Simulation summary

| Crystal | Symmetry | Case | Method | Result |
|---|---|---|---|---|
| PbHfCl6 | C2 | - | HSE | calculated VBM–CBM gap 4.96 eV |
| GeSe2 (germanium diselenide) | P4_2/nmc | - | HSEsol | atomic volume 25.5 Å3/atom |
| Se8S | C2 | temperature: 600, bands: hse06, carriers: holes, doping: 19 | perturbation theory (r2SCAN) | clamped-ion permittivity ε∞ used for AMSET transport calculations 7.6 |
| SrNiH3 | Cmcm | (100) surface | r²SCAN | surface formation energy 0.70 J m⁻² |
| FeTi6SbO16 | P2 | - | r2SCAN+U | min ω_opt(Γ) 134 cm⁻¹ |
| columbite-type nickel metavanadate | - | double counting: following, bands: r2scan, kelvin: 600, wavelength: 633 | r2SCAN+DMFT at 600 K with no U on the anions | PM-state gap in the DMFT optical-response calculation 2.4 eV; reflectance at a wavelength of 633 nm from dynamical mean-field theory 25 %; optical absorption coefficient α at λ = 633 nm (DMFT) 0.0 per μm; photon energy at which an insulator's DMFT absorption coefficient reaches 5 μm⁻¹ 2.4 eV; α_sol (200 nm film, DMFT) 21 % |
| cubic BaNbO3 | - | - | r²SCAN | ωp,min over all directions 4.69 eV; largest principal plasma frequency 4.69 eV; plasma frequency for light polarized along a 4.69 eV; b-axis plasma frequency 4.69 eV; ωp,c 4.69 eV; rms Fermi velocity 6.82 10⁵ m/s |
| CdZnS2 | P-4m2 | temperature: 300 | r2SCAN+rVV10 | largest principal value of the r2SCAN BTE lattice thermal conductivity tensor at 300 K 13.94 W/(m K); mean κ_lat at 300 K with no phonon–isotope scattering (r2SCAN phonon BTE) 14.27 W/(m K); 4-phonon to total scattering rate ratio τ_4ph⁻¹/τ_tot⁻¹ for heat-carrying modes at 300 K (r2SCAN with dispersion correction) 25 %; mean free path above which phonons carry half of the heat at 300 K (Boltzmann transport, r²SCAN) 140.2 nm; phononic thermal conductivity κph parallel to the crystallographic a axis at 300 K from the BTE at the r2SCAN level 13.94 W/(m K); lattice contribution to the thermal conductivity along b at 300 K (Boltzmann transport, r2SCAN meta-GGA) 13.94 W/(m K) |